Simulation summary

Q: What does DFT-r2SCAN give for FePt4 (I4/m)?
A: The resistivity times mean free path along worst axis is 10.3 ×10⁻¹⁶ Ω m² and the spin polarisation of current is 14 %.

Task: estimate the r2SCAN+U shifted to the HSE06 gap result for ZrVO₄ (No. 109).
Answer: computed onset above band gap 0.15 eV, onset of direct absorption at 10 per μm 2.42 eV, direct absorption at 589 nm 0.00 per μm and efficiency of an ideal solar cell 0.5 μm thick by direct absorption 15.6 %

Task: estimate the DFT-r2SCAN result for Ba₂Pd₃ZnSn₄ (No. 115).
Answer: energy of formation -0.7 eV/atom

Q: What does DFT-r2SCAN give for LaRuB₄ (No. 55)?
A: The mean Bader charge (La) is 1.60 e, the mean Bader charge (Ru) is 0.10 e and the mean Bader charge (B) is -0.43 e.

Task: estimate the DFT-r2SCAN result for Pd8Zn2Se (P4/mmm).
Answer: reflectance (450 nm) 60 %, reflectance (550 nm) 63 %, reflectance (633 nm) 64 % and reflectance (650 nm) 65 %

Task: estimate the r2SCAN+rVV10 result for NaAg₂PtCl₈ (No. 10).
Answer: plasma frequency 0.54 eV, rms Fermi velocity 1.35 ×10⁵ m/s, resistivity times mean free path 252 ×10⁻¹⁶ Ω m², lowest plasma frequency 0.17 eV, highest plasma frequency 0.80 eV and resistivity times mean free path along best axis 130 ×10⁻¹⁶ Ω m²

Q: What does DFT-r2SCAN give for La₃BCCl₃ (No. 11)?
A: The density is 5.15 g/cm³.

Q: What does DFT-r2SCAN give for Ir₂HfGa (No. 123)?
A: The mean Bader charge (Ir) is -1.21 e, the mean Bader charge (Hf) is 1.87 e and the mean Bader charge (Ga) is 0.55 e.